Calculated properties

r²SCAN+rVV10 run on AsLi₅O [P2₁/m] finished: bulk modulus = 45 GPa